First-principles data

MACE-MPA-0 (machine-learned potential) gives Ba2SiSe2S2 [P21/m, #11] a volume of 29.7 Å³ per atom.
r²SCAN+rVV10 predicts that the point defect Hf_Ca (7-fold site) in Ca5Ir3O12 [P-62m, #189] (substitution level 1/10) (remark: doubtful: the average over energy may be far from the value at the Fermi level itself, and can even change the other way) has a density of states within about 0.4 eV of the Fermi level of 0.455 states/eV per atom.
LDA predicts that the (110) surface of RbK2P [Fm-3m] (11.2 Å film) has a calculated band gap of 0.16 eV.
OFR2 gives BaNiO3 [P63mc] a calculated band gap of 1.32 eV.
LDA predicts that a (101)-oriented slab of Pt4Ag (slab thickness ca. 10 Å, Miller indices {531} in the underlying cubic lattice, Pd substitution at the outermost Pt positions) has a work function of 5.16 eV.
SevenNet-l3i5 (machine-learned potential) gives the point defect Pd_Ni in MgNi2Sb [Fm-3m, #225] (substitution level 1/16) a substitution energy of -0.44 eV.
TASK predicts that the point defect H_i⁰ in NiMoF6 [R-3, #148] (32-atom supercell) has a net spin moment of the cell of 1 μB and a largest spin moment on one atom of 2.230 μB.
OFR2 gives SrCaAs2P4 [P1, #1] a formation energy of -0.65 eV per atom.
r2SCAN gives the (110) facet of alpha-cristobalite aluminium phosphate (slab thickness = 10.2 Å) a surface energy of 1.13 J/m².
PBEsol predicts that Mg3CuO4 [Pm-3m, #221] has a density of states within about 0.4 eV of the Fermi level of 0.168 states/eV per atom and an energy of mixing from MgO and CuO in the Fm-3m structure of -23.01 meV/atom.
HSE06 gives Co4PdAl5 [P4/mmm, #123] (remark: doubtful: it includes the strain energy of another functional's geometry) a formation energy of -0.56 eV per atom.
SG4 predicts that the point defect Se_N in Hf2Zr2CN [Cmmm, #65] (substitution level 1/4) has a density of states within about 0.4 eV of the Fermi level of 0.516 states/eV per atom.